DFT results

| Crystal | Space group | Case | Method | Remark | Result |
|---|---|---|---|---|---|
| Tl$_2$PdSe$_2$ | Pbam, no. 55 | conduction electrons | HSE06 with spin–orbit coupling | - | Seebeck coefficient at 600 K (doping 1e+18 per cm³) -104 μV/K; Seebeck coefficient at 600 K (doping 1e+19 per cm³) -164 μV/K; Seebeck coefficient at 600 K (doping 1e+20 per cm³) -236 μV/K; Seebeck coefficient at 600 K (doping 1e+21 per cm³) -102 μV/K |
| Sr2NdTaO6 | P21/c | electrons | hybrid DFT (HSE06) | - | Seebeck coefficient at 600 K (doping 1e+18 per cm³) -599 μV/K; Seebeck coefficient at 600 K (doping 1e+19 per cm³) -404 μV/K; Seebeck coefficient at 600 K (doping 1e+20 per cm³) -235 μV/K; Seebeck coefficient at 600 K (doping 1e+21 per cm³) -128 μV/K |
| MgB$_9$N | R-3m, no. 166 | conduction electrons | HSE06 with spin–orbit coupling | - | Seebeck coefficient at 600 K (doping 1e+18 per cm³) -580 μV/K; Seebeck coefficient at 600 K (doping 1e+19 per cm³) -383 μV/K; Seebeck coefficient at 600 K (doping 1e+20 per cm³) -199 μV/K; Seebeck coefficient at 600 K (doping 1e+21 per cm³) -81 μV/K |
| Ta$_3$Sb(PO$_4$)$_6$ | R3, no. 146 | conduction electrons | r2SCAN with spin–orbit coupling | The electrons are so heavy that they may hop rather than move in bands, which the calculation assumes | Seebeck coefficient at 600 K (doping 1e+18 per cm³) -756 μV/K; Seebeck coefficient at 600 K (doping 1e+19 per cm³) -557 μV/K; Seebeck coefficient at 600 K (doping 1e+20 per cm³) -358 μV/K; Seebeck coefficient at 600 K (doping 1e+21 per cm³) -155 μV/K |
| Mg2ScSbO6 | R3 | electrons | r2SCAN with spin–orbit coupling | - | Seebeck coefficient at 600 K (doping 1e+18 per cm³) -532 μV/K; Seebeck coefficient at 600 K (doping 1e+19 per cm³) -339 μV/K; Seebeck coefficient at 600 K (doping 1e+20 per cm³) -181 μV/K; Seebeck coefficient at 600 K (doping 1e+21 per cm³) -113 μV/K |
| LaGaOS$_2$ | Pbcm, no. 57 | conduction electrons | HSE06 with spin–orbit coupling | - | Seebeck coefficient at 600 K (doping 1e+18 per cm³) -524 μV/K; Seebeck coefficient at 600 K (doping 1e+19 per cm³) -328 μV/K; Seebeck coefficient at 600 K (doping 1e+20 per cm³) -150 μV/K; Seebeck coefficient at 600 K (doping 1e+21 per cm³) -49 μV/K |
| NaOH·H$_2$O | Pbca, no. 61 | conduction electrons | r2SCAN with spin–orbit coupling | - | Seebeck coefficient at 600 K (doping 1e+18 per cm³) -495 μV/K; Seebeck coefficient at 600 K (doping 1e+19 per cm³) -299 μV/K; Seebeck coefficient at 600 K (doping 1e+20 per cm³) -126 μV/K |
| ordered Ga$_{0.875}$Al$_{0.125}$P | F-43m, no. 216 | conduction electrons | r2SCAN with spin–orbit coupling | - | Seebeck coefficient at 600 K (doping 1e+18 per cm³) -614 μV/K; Seebeck coefficient at 600 K (doping 1e+19 per cm³) -417 μV/K; Seebeck coefficient at 600 K (doping 1e+20 per cm³) -226 μV/K; Seebeck coefficient at 600 K (doping 1e+21 per cm³) -96 μV/K |
| Al$_5$C$_3$N | P6$_3$/mmc, no. 194 | conduction electrons | HSE06 with spin–orbit coupling | - | Seebeck coefficient at 600 K (doping 1e+21 per cm³) -53 μV/K |
| SrGaF$_5$ | C2/c, no. 15 | conduction electrons | r2SCAN with spin–orbit coupling | - | Seebeck coefficient at 600 K (doping 1e+18 per cm³) -513 μV/K; Seebeck coefficient at 600 K (doping 1e+19 per cm³) -317 μV/K; Seebeck coefficient at 600 K (doping 1e+20 per cm³) -138 μV/K |
| LuGaO$_3$ | P6$_3$/mmc, no. 194 | conduction electrons | HSE06 with spin–orbit coupling | - | Seebeck coefficient at 600 K (doping 1e+18 per cm³) -445 μV/K; Seebeck coefficient at 600 K (doping 1e+19 per cm³) -252 μV/K; Seebeck coefficient at 600 K (doping 1e+20 per cm³) -96 μV/K |
| Bi$_3$NbO$_7$ | C222$_1$, no. 20 | hole transport | HSE06 with spin–orbit coupling | - | Seebeck coefficient at 600 K (doping 1e+18 per cm³) 753 μV/K; Seebeck coefficient at 600 K (doping 1e+19 per cm³) 555 μV/K; Seebeck coefficient at 600 K (doping 1e+20 per cm³) 357 μV/K; Seebeck coefficient at 600 K (doping 1e+21 per cm³) 162 μV/K |
| Bi$_2$TeS$_2$ | R3m, no. 160 | conduction electrons | r2SCAN with spin–orbit coupling | The undoped crystal's own electrons and holes change the coefficient by 10 μV/K or more up to 10¹⁹ per cm³ at 600 K and up to 10¹⁹ at 900 K, and the second set's often at heavier doping and lower temperature too. Those values hang on the gap, and on giving electrons and holes the same relaxation time. r2SCAN usually makes a gap too narrow. HSE06 gives these bands a gap of 0.31 eV | Seebeck coefficient at 600 K (doping 1e+18 per cm³) -111 μV/K; Seebeck coefficient at 600 K (doping 1e+19 per cm³) -190 μV/K; Seebeck coefficient at 600 K (doping 1e+20 per cm³) -104 μV/K |
| clinopyroxene CaZnGe2O6 | C2/c | electrons | HSE06 with spin–orbit coupling | - | Seebeck coefficient at 600 K (doping 1e+18 per cm³) -451 μV/K; Seebeck coefficient at 600 K (doping 1e+19 per cm³) -258 μV/K; Seebeck coefficient at 600 K (doping 1e+20 per cm³) -96 μV/K |
| Zr2TiPd4As4 | Pm | electrons | HSE06 with spin–orbit coupling | - | Seebeck coefficient at 600 K (doping 1e+18 per cm³) -4 μV/K; Seebeck coefficient at 600 K (doping 1e+19 per cm³) -4 μV/K; Seebeck coefficient at 600 K (doping 1e+20 per cm³) -6 μV/K; Seebeck coefficient at 600 K (doping 1e+21 per cm³) -24 μV/K |
| In$_2$SeS$_2$ | P-3m1, no. 164 | conduction electrons | r2SCAN with spin–orbit coupling | The undoped crystal's own electrons and holes change the coefficient by 10 μV/K or more up to 10¹⁸ per cm³ at 600 K and up to 10¹⁹ at 900 K, and the second set's often at heavier doping and lower temperature too. Those values hang on the gap, and on giving electrons and holes the same relaxation time. r2SCAN usually makes a gap too narrow. HSE06 gives these bands a gap of 1.02 eV | Seebeck coefficient at 600 K (doping 1e+18 per cm³) -491 μV/K; Seebeck coefficient at 600 K (doping 1e+19 per cm³) -325 μV/K; Seebeck coefficient at 600 K (doping 1e+20 per cm³) -146 μV/K; Seebeck coefficient at 600 K (doping 1e+21 per cm³) -44 μV/K |